amorphous Zr–Al–O (30.5 at.% Zr, 3.4 at.% Al and 66.1 at.% O)
functional: r2SCAN with HSE06's shift
remark: a learned potential made the glass
calculated optical band gap (Tauc): 5.107 eV
RI at 633 nm: 2.140

amorphous Si90Ba10 oxynitride with 55% N
functional: r2SCAN+rVV10
remark: a learned potential made the glass; this method failed its lab check; its conductivities tend to be low
kAF (T = 100 K): 0.388 W/(m K)
kAF (T = 150 K): 0.605 W/(m K)
kAF (T = 200 K): 0.769 W/(m K)
kAF (T = 250 K): 0.893 W/(m K)
kAF (T = 400 K): 1.11 W/(m K)
kAF (T = 500 K): 1.19 W/(m K)